Calculated properties

With r2SCAN+rVV10, we obtain for trigonal AgSb4Te7 (P-3m1, no. 164) a 11 component of the elastic stiffness tensor in Voigt notation of 66.2 GPa, a 12 component of the elastic stiffness tensor in Voigt notation of 25.2 GPa, a 13 component of the elastic stiffness tensor in Voigt notation of 22.4 GPa, a 33 component of the elastic stiffness tensor in Voigt notation of 37.7 GPa, a 44 component of the elastic stiffness tensor in Voigt notation of 13.3 GPa and a 14 component of the elastic stiffness tensor in Voigt notation of 4.3 GPa.
With r²SCAN, we obtain for orthorhombic TaW2MoB4 (Pmm2, no. 25) a DOS(EF) of 0.33 per eV per atom.
With HSE06, we obtain for tetragonal NaAgBi2S4 (I-4m2, no. 119) a calculated Eg (direct) of 0.95 eV, a calculated SOC-corrected band gap of 0.06 eV and a calculated smallest direct gap including spin–orbit coupling (SOC) of 0.06 eV.
Calculations on monoclinic SiCH2Cl3 (P2_1/c, no. 14) with r2SCAN+rVV10 yield a 11 component of the elastic stiffness tensor in Voigt notation of 20.5 GPa, a 12 component of the elastic stiffness tensor in Voigt notation of 2.0 GPa, a 13 component of the elastic stiffness tensor in Voigt notation of 2.0 GPa, a 22 component of the elastic stiffness tensor in Voigt notation of 21.0 GPa, a 23 component of the elastic stiffness tensor in Voigt notation of 6.8 GPa and a 33 component of the elastic stiffness tensor in Voigt notation of 20.5 GPa.
Calculations on tetragonal CeNbO4 with r2SCAN+U yield a main component Vzz of the EFG tensor at Nb of 7.46 ×10²¹ V/m², a quadrupole asymmetry parameter for niobium of 0.00, a magnitude of the Nb quadrupole coupling constant of 57.7 MHz, a highest NQR transition frequency for Nb of 9.61 MHz, a main component Vzz of the EFG tensor at O of 1.43 ×10²¹ V/m² and a quadrupole asymmetry parameter for oxygen of 0.33.
With r2SCAN+rVV10, we obtain for tetragonal K2SiTe5 (I4/mcm, no. 140) a mean Bader basin volume V_Bader of K of 21.9 Å³, a mean Bader basin volume V_Bader of Si of 16.1 Å³ and a mean Bader basin volume V_Bader of Te of 41.6 Å³.
With r2SCAN+rVV10, we obtain for orthorhombic Cs2CoVS4 (Fddd, no. 70) a net magnetization of 0.00 μB per atom.
With r2SCAN+rVV10, we obtain for Li2NpBr6 (P-31c) a mean atomic volume of 28.1 Å³ per atom.
Calculations on ZrTi2Ga4 (I4/mmm) with r²SCAN yield an Im ε_inter at ħω = 0.5 eV of 41, an Im ε_inter at ħω = 0.75 eV of 20, an Im ε_inter at ħω = 1 eV of 20, an Im ε_inter at ħω = 1.25 eV of 18, an Im ε_inter at ħω = 1.5 eV of 22 and an Im ε_inter at ħω = 2 eV of 18.
Calculations on orthorhombic RbBeAsO4 (Pna2_1, no. 33) with r2SCAN + spin-orbit coupling yield an energy separation of the spin-split valence bands of 0.00 meV and a conduction-band spin splitting of 0.00 meV.
With r²SCAN, we obtain for tetragonal TiRhPdAl (I-4m2, no. 119) a plasma energy of 2.36 eV, an RMS Fermi velocity of 3.15 ×10⁵ m/s, a ρλ of 30.1 ×10⁻¹⁶ Ω m², a lowest free-carrier plasma energy of 1.87 eV, a maximum plasma energy ħω_p of 3.11 eV and a product of resistivity and electron mean free path along the most favourable axis of 18.7 ×10⁻¹⁶ Ω m².
Calculations on melilite-type Gd2Be2GeO7 with r2SCAN shifted to the HSE06 gap yield a n(E ⊥ c) at 589 nm of 1.88 and a c-axis refractive index at 589 nm of 1.85.
Calculations on Mg3Hf2Ni2 (Cmmm) with r²SCAN yield a mean Bader basin volume V_Bader of Mg of 18.1 Å³, a mean Bader basin volume V_Bader of Hf of 17.6 Å³ and a mean Bader basin volume V_Bader of Ni of 21.1 Å³.
Calculations on the 121Sb Mössbauer spectrum of Sr7Sb3N2 (I4/mmm) with r2SCAN+rVV10 yield an average Mössbauer isomer shift (IS) referenced to InSb of 1.40 mm/s.
Calculations on tetragonal Y3Ga2 (P4/mbm, no. 127) with r²SCAN yield a ρλ along the worst axis of 35.1 ×10⁻¹⁶ Ω m².
Calculations on tetragonal SrCaZnN2 (I4mm, no. 107) with HSE06 yield a calculated band-gap energy of 1.70 eV.
With r2SCAN+rVV10, we obtain for monoclinic C13H10Cl2N2O (C2/c, no. 15) a 2p orbital population per C atom (occupied states) of 2.7, a mean energy of the filled carbon 2p states measured from the valence band edge of -5.08 eV, a 1s orbital population per H atom (occupied states) of 0.7, a mean energy of the filled hydrogen 1s states measured from the valence band edge of -6.42 eV, a 2p orbital population per O atom (occupied states) of 4.7 and a mean energy of the filled oxygen 2p states measured from the valence band edge of -3.55 eV.
Calculations on hexagonal Ag3GaAl3 (P6_3/m, no. 176) with r²SCAN yield an Im ε_inter at ħω = 0.5 eV of 191, an Im ε_inter at ħω = 0.75 eV of 122, an Im ε_inter at ħω = 1 eV of 69, an Im ε_inter at ħω = 1.25 eV of 50, an Im ε_inter at ħω = 1.5 eV of 42 and an Im ε_inter at ħω = 2 eV of 23.
With HSE06, we obtain for orthorhombic LaBiSe3 (Pnma, no. 62) a calculated band-gap energy of 1.73 eV.
With r²SCAN, we obtain for YFeGe3 (I4mm) a 4p orbital population per Ge atom (occupied states) of 2.7 and a mean energy of the filled germanium 4p states measured from the Fermi level of -3.52 eV.
Calculations on orthorhombic Ba3GaAlGe2 (Imm2, no. 44) with r²SCAN yield a bulk modulus B0 of 36 GPa.
Calculations on RbHgNpTe3 (Cmcm) with r2SCAN+rVV10 yield a μ_Np of 3.86 μ_B.
Calculations on triclinic C9H10Cl2N2 (P-1, no. 2) with HSE06 yield a calculated band-gap energy of 3.23 eV.
Calculations on tetragonal LaCoAl5 (P4/mmm, no. 123) with r²SCAN yield a volume-normalized absorption cross section of a small nanosphere in water (400–700 nm) of 11 μm²/μm³ and a volume-normalized absorption cross section of a small nanosphere in water (700–1350 nm) of 6.0 μm²/μm³.